Simulation summary

PrAuSb2 (P4/nmm) / r²SCAN+rVV10 / electron occupation of the 5p subshell per antimony atom 3.5 / occupied Sb 5p band center relative to the Fermi level -2.92 eV
Y2Fe4RhB4 (Fmmm) / r2SCAN / electron occupation of the 4d subshell per yttrium atom 2.0 / occupied Y 4d band center relative to the Fermi level -3.08 eV / electron occupation of the 3d subshell per iron atom 6.8 / occupied Fe 3d band center relative to the Fermi level -2.41 eV / electron occupation of the 4d subshell per rhodium atom 8.2 / occupied Rh 4d band center relative to the Fermi level -3.46 eV
Tl5SbS4Cl2 (Amm2) / r²SCAN+rVV10 / electron occupation of the 6s subshell per thallium atom 1.9 / occupied Tl 6s band centre relative to the VBM -4.10 eV / electron occupation of the 6p subshell per thallium atom 0.9 / electron occupation of the 5s subshell per antimony atom 1.3 / occupied Sb 5s band centre relative to the VBM -10.78 eV / electron occupation of the 5p subshell per antimony atom 2.5
C18H9BO3 (C2/c) / r²SCAN+rVV10 / electron occupation of the 2p subshell per carbon atom 2.8 / occupied C 2p band centre relative to the VBM -5.01 eV / electron occupation of the 1s subshell per hydrogen atom 0.7 / occupied H 1s band centre relative to the VBM -6.07 eV / electron occupation of the 2p subshell per boron atom 1.9 / occupied B 2p band centre relative to the VBM -3.53 eV
C11H12Cl2N2S2 (Fdd2) / r²SCAN+rVV10 / electron occupation of the 3p subshell per sulfur atom 3.8 / occupied S 3p band centre relative to the VBM -2.75 eV / electron occupation of the 3p subshell per chlorine atom 5.7 / occupied Cl 3p band centre relative to the VBM -0.57 eV
LaCuGa (P-6m2) / r2SCAN / electron occupation of the 4s subshell per gallium atom 1.2 / occupied Ga 4s band center relative to the Fermi level -6.17 eV / electron occupation of the 4p subshell per gallium atom 2.4 / occupied Ga 4p band center relative to the Fermi level -1.75 eV
MgMn3Pd6 (P-1) / r2SCAN / electron occupation of the 3d subshell per manganese atom 5.4 / occupied Mn 3d band center relative to the Fermi level -3.21 eV / electron occupation of the 4d subshell per palladium atom 9.5 / occupied Pd 4d band center relative to the Fermi level -2.88 eV
K2PbHgF8 (P2/m) / r2SCAN / electron occupation of the 5d subshell per mercury atom 9.8 / occupied Hg 5d band centre relative to the VBM -3.64 eV / electron occupation of the 2p subshell per fluorine atom 5.6 / occupied F 2p band centre relative to the VBM -1.58 eV
Ba2MoO5 (P1) / r2SCAN / electron occupation of the 5p subshell per barium atom 5.9 / occupied Ba 5p band centre relative to the VBM -10.83 eV / electron occupation of the 4d subshell per molybdenum atom 3.5 / occupied Mo 4d band centre relative to the VBM -5.22 eV / electron occupation of the 2p subshell per oxygen atom 5.0 / occupied O 2p band centre relative to the VBM -2.93 eV
Rh6Be5As (Cmmm) / r2SCAN / electron occupation of the 4d subshell per rhodium atom 8.3 / occupied Rh 4d band center relative to the Fermi level -2.90 eV / electron occupation of the 4s subshell per arsenic atom 1.3 / occupied As 4s band center relative to the Fermi level -13.28 eV / electron occupation of the 4p subshell per arsenic atom 3.1 / occupied As 4p band center relative to the Fermi level -6.03 eV
MnTi3O8 (P63mc) / r²SCAN+U / electron occupation of the 3d subshell per manganese atom 4.8 / occupied Mn 3d band centre relative to the VBM -3.58 eV / electron occupation of the 3d subshell per titanium atom 1.9 / occupied Ti 3d band centre relative to the VBM -3.15 eV / electron occupation of the 2p subshell per oxygen atom 4.9 / occupied O 2p band centre relative to the VBM -2.42 eV
Ba2PdAu4Ga3 (P-4m2) / r2SCAN / electron occupation of the 5p subshell per barium atom 6.0 / occupied Ba 5p band center relative to the Fermi level -13.50 eV / electron occupation of the 4d subshell per palladium atom 9.5 / occupied Pd 4d band center relative to the Fermi level -2.15 eV / electron occupation of the 5d subshell per gold atom 9.6 / occupied Au 5d band center relative to the Fermi level -4.81 eV
K8Co3O8 (C2/m) / r²SCAN+U / electron occupation of the 3p subshell per potassium atom 6.0 / occupied K 3p band centre relative to the VBM -12.87 eV / electron occupation of the 3d subshell per cobalt atom 7.0 / occupied Co 3d band centre relative to the VBM -4.28 eV / electron occupation of the 2p subshell per oxygen atom 5.2 / occupied O 2p band centre relative to the VBM -1.93 eV
ScZrTe3 (C2/m) / r²SCAN+rVV10 / electron occupation of the 5p subshell per tellurium atom 4.5 / occupied Te 5p band center relative to the Fermi level -3.45 eV
Tb5Au2Sb (I4/mcm) / r2SCAN / electron occupation of the 5d subshell per terbium atom 2.2 / occupied Tb 5d band center relative to the Fermi level -1.91 eV / electron occupation of the 5d subshell per gold atom 9.5 / occupied Au 5d band center relative to the Fermi level -5.21 eV / electron occupation of the 5s subshell per antimony atom 1.5 / occupied Sb 5s band center relative to the Fermi level -9.78 eV
HfAgIn2 (P4/mmm) / r2SCAN / electron occupation of the 5p subshell per indium atom 2.3 / occupied In 5p band center relative to the Fermi level -3.39 eV